DFT results

According to PBEsol ΔSCF on r²SCAN+rVV10 geometries, a Ti atom (bonded to 4 O) of intact adsorbed Ti(OiPr)4 on bare Cu(111) (coverage 0.67 per nm²) (remark: its lab check passed, but had no case like this; its calibration, in a metal, may not carry over; less sure for a transition metal in a compound) has a Ti 2p3/2 core-level binding energy relative to EF (calibrated against one experimental peak) of 456.22 eV.

According to ωB97M-V/SMD//B3LYP-D4, splitting of Si(CH3)(OH)2–OSiH3 (a cluster mimicking low-k organosilica) at the Si–O bond by H3PO4 and H3O⁺ acting together in water (3 extra explicit H2O, [preassociated etchant] = 1 M, associative mechanism) (remark: this method missed its lab check; the change with temperature is unreliable) has a free energy of activation ΔG_act (80 °C, max. rise from reactants or any prior minimum) of 95.8 kJ mol⁻¹, a log10 k (Eyring, per bond, k in s⁻¹, 80 °C, 1 M preassociated etchant) of -1.3 and a log10 k (Eyring, per bond, k in s⁻¹, 160 °C, 1 M preassociated etchant) of -0.8.

According to transition-state theory on PBEsol with r²SCAN+rVV10's prefactor, an isolated Ga adatom on Ir(111) (remark: the same calculation in r2SCAN+rVV10 missed its lab check on barriers) has a per-path rate constant for hopping in the lowest-barrier direction at 25 °C of 9.3e+09 s⁻¹, a per-path rate constant for hopping in the lowest-barrier direction at 100 °C of 2.9e+10 s⁻¹ and a per-path rate constant for hopping in the lowest-barrier direction at 250 °C of 1e+11 s⁻¹.

At the r²SCAN molecular dynamics level, the recoil ejection of N from the surface of initially clean Mo(100) surface with N at a coverage of 7.6 × 10¹⁴ cm⁻² (primary knock-on atom N, 0.03 Å deeper than the outermost atom, 4 N–Mo bonds to the slab, directed along the normal toward vacuum, 0.79 nm² cell, 0 K) (remark: this method missed its lab check on differences between elements' cohesive energies; from the kinematics of one elastic head-on hit from behind, so not a sputtering threshold) shows an incident He ion energy Ei at which T_max reaches the recoil threshold of 10.7 eV, an incident Ne ion energy Ei at which T_max reaches the recoil threshold of 7.61 eV, an incident Ar ion energy Ei at which T_max reaches the recoil threshold of 9.58 eV, an incident Kr ion energy Ei at which T_max reaches the recoil threshold of 15.0 eV, an incident Xe ion energy Ei at which T_max reaches the recoil threshold of 21.1 eV and an electron energy at which the maximum energy transfer T_max equals the threshold recoil energy of 45.0 keV.

At the DFT (PBEsol) level, diffusion of the interstitial C along the coincidence interface of Al3Sc(111) with Ti(0001) (domain matching at 1:4 surface unit cells, 0° twist, Ti carrying strains of -1.6% and -1.6%) (remark: the same calculation in r2SCAN missed its lab check; an idealized interface; the defect probably lies lower away from the interface) shows a barrier height for diffusive migration along [10-1] of 1.13 eV, a barrier height for diffusive migration along [-12-1] of 1.13 eV, an excess migration barrier over bulk for the easiest direction of -0.77 eV and a migration barrier in the easiest direction minus the bulk's, plus the segregation energy of -2.18 eV.

According to DD-r²SCAN, Bi on Zn's site in wurtzite ZnO [P63mc] (net spin 1 μB at charge +2 and 0 μB at charge +1) (remark: such values missed their lab check) has a PL FWHM (0 K, electron capture, initial charge +2) of 0.46 eV.

According to r²SCAN+rVV10, initially bare 4H-SiC(11-20) slab + 1.9 Cl nm⁻² (cell area 1.07 nm²) has a mean atoms-in-molecules (AIM) charge by Bader partitioning for added Cl with Si coordination number 1 of -0.79 e and a ⟨d(Cl–Si)⟩ for added Cl bonded to 1 Si of 2.062 angstrom.

At the B3LYP-D4/C-PCM level, the first transition state in the aqueous cleavage of the Si-N bond of Si(NH2)(OH)2-NHSiH3 (a cluster model of silicon nitride) by OH⁻ with N(CH3)4⁺ (3 further explicit waters, etchant at 1 mol/L, its parts already together, associative path; at this point: Si-O forms and H transfer) shows a d(Si–N) for the bond to the leaving group of 1.717 angstrom, an unsigned wavenumber of the imaginary mode of 135 cm^-1, a length of the forming Si–O bond of 2.543 angstrom and a ∠(forming bond, bond to LG) of 79 degrees.

At the transition-state theory on ωB97M-V//r²SCAN+rVV10 level, the reaction O-H* + O-Sn(NMe2)3* → (O)2Sn(NMe2)2* + HNMe2 (later ligand exchange; following O-H* + Sn(NMe2)4 → O-Sn(NMe2)3* + HNMe2; the grafted Sn is bonded to two O of the surface) on hydroxylated monoclinic HfO2(-111) with 2.3 terminal and 2.3 bridging OH/nm² (surface supercell of 1.31 nm²) (remark: r2SCAN+rVV10 missed its lab check on barriers; the products lie above the transition state) shows a decadic logarithm of the kinetic constant for passing over the barrier, k in s⁻¹, at 100 °C of -6.6, a decadic logarithm of the kinetic constant for passing over the barrier, k in s⁻¹, at 200 °C of -2.6, a decadic logarithm of the kinetic constant for passing over the barrier, k in s⁻¹, at 300 °C of 0.0 and a decadic logarithm of the kinetic constant for passing over the barrier, k in s⁻¹, at 400 °C of 1.9.

According to PBEsol on r²SCAN+rVV10 geometries, an MFM capacitor at V = 0 (film: Pca21 Hf0.5Zr0.5O2 (001), both electrodes: TiN (111) with Ti termination) (8 cation planes thick, ordered alloy, rock-salt TiN strained to fit the film, abrupt single-domain model, polarization counted from cubic fluorite, with 1/2 F added for each outermost cation at its top interface, at the bottom electrode) (remark: the same calculation in r2SCAN+rVV10 missed its lab check; sensitive to spin; includes any change in the interface's bonding) has a Φn(P away from electrode) − Φn(P toward electrode) of 0.44 eV.

According to r²SCAN+rVV10, the band of the bend of OH bonded to Si (one mode per cell) at the reacting site after the step O-Hf(C5H5)(NMe2)(OH)* + H2O → O-Hf(C5H5)(OH)2* + HNMe2 (earlier: HfCp(NMe2)3 binds at O-H and loses NMe2 as HNMe2, then H2O replaces the grafted group's NMe2 with OH, releasing HNMe2) on OH-terminated α-cristobalite SiO2(101) with 4.9 single Si-OH groups per nm² (simulation cell of 1.6 nm²) (remark: such values missed their lab check in r2SCAN+rVV10; the product may have lower forms) has a harmonic frequency of 1077 cm^-1 and a harmonic frequency of the deuterated isotopologue (D replacing H) of 792 cm^-1.

According to RPBE on rescaled r²SCAN geometries, a free-standing 0.93 nm diameter [010] nanowire of Ru2Si [Pnma] (21 atoms per repeat, as Ru14Si7) (remark: functionals differ widely on its moments) has a density of states at the Fermi level of 1.02 states/(eV atom).

According to HSE06 ΔSCF on r²SCAN geometries, the Ga(Sb)–Te(Sb) pair in zinc-blende GaSb [F-43m] (charge -1, atom: Ga with 4 Ga at 2.42 to 2.43 Å, part of the defect) (remark: such values missed their lab check, which had only other elements; one k-point can split like atoms by about 0.3 eV) has a Ga 2p core-level shift relative to the perfect crystal of -1.50 eV.

According to PBEsol ΔSCF on r²SCAN+rVV10 geometries, a C atom (bonded to H, N and C; one of 2 alike) of intact adsorbed pyridine on hydroxylated anatase TiO2(001) surface (4.7 terminal OH/nm²) (adsorbed at an areal density of 0.78/nm²) (remark: the real surface's full reconstruction is left out) has a C 1s core ionization energy (relative to the vacuum level of the surface with no adsorbate, calibrated using one experimental peak) of 291.21 eV.

At the PBEsol on HSE06 geometries level, the B(Mg)–Ga(Mg) pair in rock-salt MgO (charge +1, spin 1/2, about Cs symmetry, nucleus: O with 1 B at 1.53 Å and 5 Mg at 2.09 to 2.40 Å, 1.53 Å from the atom with the most spin, mean of 2 alike) (remark: this charge is never the stable one) shows an isotropic part of the ¹⁷O hyperfine tensor of -70.6 MHz, an anisotropic part b of the ¹⁷O hyperfine interaction (A∥ = a_iso + 2b) of -4.77 MHz, a nuclear quadrupole coupling constant of ¹⁷O of -4.22 MHz and a ∫(ρ↑ − ρ↓) dV over the atom's Voronoi cell of 0.039 electrons.

At the DFT (PBEsol) level, Au(In) in zinc-blende InAs (charge-neutral, N↑ − N↓ = 2) (remark: from a small supercell, whose images affect the defect strongly) shows an Au-As bond length (4 nearest As atoms) of 2.52 angstrom.

At the HSE06 on r²SCAN+rVV10 geometries level, Zn-Zr co-doped wurtzite AlN with 8.33% Zn and 8.33% Zr on the cation sites ((0001) film, equibiaxial strain -2%, one SQS realization (Al40Zn4Zr4N48), lowest unconstrained path found for polarization switching in 48 f.u.) shows a computed Eg (at the transition state) of 3.5 eV.

At the HISS level, the Ge(Si)–F(i) pair in diamond cubic Si (spin-polarized, total moment 1 μB at charge state 0 and 0 μB at charge state -1, not the lowest-energy structure but a metastable one at charge state -1) (remark: one charge is never the lowest (negative U); it has rearranged away from the named sites; the pair isn't bound at some charges; one charge would lose its carrier to a band; such values missed their lab check) shows a spectral width of the emission at T = 0 K (h⁺ capture, initial q = -1) of 0.15 eV.

According to TASK, C_i near SiO2/4H-SiC on the polar (0001) and (0001̄) faces (model 3) (3.6 Å into the 4H-SiC from interface 2, the C face, (000-1), of 4H-SiC against SiO2, bonded to 1 C + 3 Si at charge +2, bonded to 1 C + 3 Si at charge -2) (remark: one site in one model; the same calculation in HSE06 missed its lab check) has a trap energy ET − EV for the +2/+1 transition, with EV of 4H-SiC of 0.60 eV and a trap energy ET − EV for the +1/0 transition, with EV of 4H-SiC of 1.25 eV.

According to ωB97M-V/C-PCM//B3LYP-D4, the Ge(OH)3-GeH3 germanium cluster model with its Ge-Ge bond oxidized by H2O2 and HCl in aqueous solution (3 more H2O in the explicit shell, preassociated etchant at 1 mol/L, alternative to the lowest route, oxidation via several elementary steps) (remark: this method missed its lab check; ωB97M-V's barriers for Ge and SiGe are far above those from measured etch rates) has a free energy of activation ΔG_act (25 °C, max. rise from reactants or any prior minimum) of 101.9 kJ mol⁻¹.

At the r2SCAN meta-GGA level, an O atom (bonded to 4 In; to 3 In without the defect; 3.45 Å from the defect) at interstitial H (charge -1; as a hydroxyl; nearest metals Ga at 2.4 Å, In at 2.6 Å, Ga at 2.8 Å, In at 3.0 Å and In at 3.1 Å) in amorphous indium gallium oxide with an atomic In:Ga ratio of 2:1 (remark: such values missed their lab check; a learned potential made the glass; metals trap two of the electrons, and in HSE06 such forms are almost never as stable as charge +1) shows an oxygen-17 quadrupolar coupling C_Q of 2.58 MHz and an electric field gradient asymmetry parameter of 0.65.

According to ωB97M-V//r²SCAN+rVV10, the reaction Zr(HCOO)3* + F* → ZrF(HCOO)3(g) at the added Zr atom (originally bonded to 6 F) on β-phase ZrF4(100) with a single added ZrF4 unit (cell area 1.54 nm²) (remark: not checked against measurements) has a desorption energy (E_des) of the etch product of 3.65 eV.

At the DFT (PBEsol) level, an α-In2Se3-type monolayer of Ga2S2Se (S-Ga-Se-Ga-S from the bottom) (in a form that is polar, but stacked as AbBaC, on its own relaxed lattice) (remark: not checked against measurements) shows an energy difference ΔE with respect to the polar phase of 2.45 meV per 5-atom cell.

At the r2SCAN meta-GGA level, Hf on Al's site next to Sr on La's site in rhombohedral LaAlO3 [R-3c] (charge 0) shows an average Bader charge of 2 O atoms 3.3 Å from the defect center (lower-valued of 2 types at that distance) of -1.56 e, a Bader charge on a single O atom at 3.3 Å from the defect centre, the higher of 2 distinct values there of -1.46 e, a Bader charge on a single O atom at 3.4 Å from the defect centre of -1.46 e, a Bader charge on a single O atom at 4.0 Å from the defect centre of -1.57 e, a Bader charge on a single O atom at 4.1 Å from the defect centre of -1.57 e and a Bader charge on a single O atom at 4.2 Å from the defect centre of -1.56 e.